Crystal; Space group; Case; Method; Result; observed
anatase-type SnO2; I41/amd; +1.2% biaxial strain in the (001) plane; DFT-PBEsol; static permittivity 9.9; unstrained SnO2 (P42/mnm): static permittivity 9 (ceramic)
hcp Zr; -; +2% uniaxial deformation along [11-20], cell otherwise fixed; PET-OMat-S (machine-learned potential); lowest optical phonon at the zone centre (negative if imaginary) 60.17 cm⁻¹; -
ordered ZnSe0.5S0.25Te0.25; Pm, No. 6; (010) biaxial strain, ε = -1.5%; DFT-PBEsol; "lattice constant a 6.834 Å; lattice constant b 4.062 Å; lattice constant c 6.838 Å; density 5.368 g/cm³; mean distance to the nearest neighbour 2.390 Å; shortest distance from S to its first shell of neighbours 2.308 Å"; -
Ta2SiS2; R-3m; -1.5% biaxial strain in the (0001) plane; PBE+D3(BJ); strain normal to the (0001) plane 1.337 %; -
L11 PtCu; R-3m, No. 166; [0001] axis strained uniaxially by +2%; DFT (LDA); "density of states within about 0.2 eV of the Fermi level 0.388 states/eV per atom; mean Fermi velocity 8.100 10⁵ m/s; energy relative to the unstrained cell 5.264 meV/atom; uniaxial stress, positive in tension 6.277 GPa"; -
α-PbO2-type TiO2; -; +1.6% uniaxial deformation along [001], cell otherwise fixed; GFN1-xTB (tight binding); "energy relative to the unstrained cell 2.088 meV/atom; uniaxial stress, positive in tension 4.437 GPa"; -
wurtzite MgTe; P63mc; -1.5% biaxial strain in the (10-10) plane; r2SCAN+SOC; hole mass (harmonic mean over directions) 0.472 m_e; -
zinc-blende CdTe; F-43m; -; GW (G₀W₀@PBE); theoretical band gap 1.43 eV; band gap 1.56 eV (zincblende, 300 K)
KF; Fm-3m; at 7.5 GPa; rSCAN; mean electron mass 0.52 electron masses; -
CsW2N6; Fd-3m; at 7.5 GPa; PW91; density of states within about 0.4 eV of the Fermi level 0.944 states/eV per atom; -
ordered PbTi0.5Hf0.5O3; I4mm, No. 107; -; hybrid DFT (HSE06); theoretical smallest direct gap 4.183 eV; -
Ta2W3CN4; Cm; -; r2SCAN+rVV10; theoretical band gap 0.00 eV; -
ordered In0.25Ga0.75Se0.5S0.5; P3m1, No. 156; +3.6% (10-10) biaxial strain, out-of-plane dimension fixed; HSE06@PBE; theoretical smallest direct gap 1.322 eV; -
Zr3GeO8; I-42m, No. 121; [110] axis strained uniaxially by -2%; PET-MAD-S 1.6 (machine-learned potential); "energy relative to the unstrained cell 4.115 meV/atom; uniaxial stress, positive in tension -6.090 GPa"; -
LiAsSe2; P4/mmm, No. 123; -; PET-MAD-S 1.6 (machine-learned potential); energy of formation -0.49 eV per atom; -
WMo5; P2/m, No. 10; [100] axis strained uniaxially by -1%; PET-OMat-S (machine-learned potential); "energy relative to the unstrained cell 1.334 meV/atom; uniaxial stress, positive in tension -2.775 GPa"; -